DFT results

[r2SCAN+SOC] CaPtSi(010) surface in Pnma, thickness t = 4.3 Å: E_vac − EF = 2.75 eV
[DFT (PBEsol)] NiSi, (001) film, about 8 Å thick, with Ti for the outermost Ni: E_vac − EF = 4.37 eV
[vdW-DF-cx] WReS₄ in Pmmn, two-dimensional crystal, 3-layer slab: E_vac − EF = 4.30 eV
[DFT (PBEsol)] HfCrN(100) surface in P4/nmm, thickness t = 7.7 Å (remark: doubtful): E_vac − EF = 3.83 eV